Calculated properties

MgHgTe2 [P3m1, no. 156]
functional: WC
directional harmonic mean hole mass ⟨1/m_h*⟩⁻¹: 0.136 m_e
G_H: 12.11 GPa
isotropic Young's modulus in the Voigt–Reuss–Hill (VRH) scheme: 33.16 GPa
c11: 61.31 GPa
c12: 37.30 GPa

LaBiAl2O6 [R3, no. 146]
functional: DFT (r2SCAN)
lowest optical phonon frequency at Γ (imaginary shown as negative): 80.50 1/cm
mean electronic dielectric constant ε_∞: 5.048
mean long-wavelength refractive index: 2.247

BaSc2O2 [I4/mmm]
functional: DFT-PBEsol
remark: without LO-TO splitting
highest phonon wavenumber at q = 0 (without LO–TO splitting): 537 1/cm

Ga3P2Sb [I-4m2], at 3 GPa
functional: DFT (r2SCAN)
V/N: 22.0 Å³/atom

Sc2WN4 [Fddd, no. 70]
functional: DFT (r2SCAN)
remark: without LO-TO splitting
highest phonon wavenumber at q = 0 (without LO–TO splitting): 953 1/cm

Mn2STe [Pmn21], at 1.5 GPa
functional: MS1
magnetic moment: 2.50 μB per atom

Mn2AlPb [I4mm, no. 107]
functional: DFT-PBEsol
V/N: 15.7 Å³/atom

AuAlTe2 [I-42d, no. 122]
functional: optB86b-vdW
ΔE_f: -0.23 eV/atom